reaction Rh(cod)(Cp)* + O* → Rh(cyclo[CCHCHCHCH])(cod)* + OH* on Rh(100), cod: 1,5-cyclooctadiene by rev-vdW-DF2 (remark: this method missed its lab check) → energy barrier measured from the isolated adsorbed reactants 0.83 eV
Langmuir–Hinshelwood step Ir(CH₂CHCH₂)₃* + O* → Ir(CH₂CHCH₂)₂(CH₂CCH₂)* + OH* on the (111) surface of Ir precovered with 7.4 O per nm², lateral cell area: 1.61 nm² by r2SCAN+rVV10//rev-vdW-DF2 (remark: the same calculation in rev-vdW-DF2 missed its lab check on clean surfaces' barriers; the barrier may be too low, as DFT didn't follow the whole path) → energy barrier measured from the isolated adsorbed reactants 0.45 eV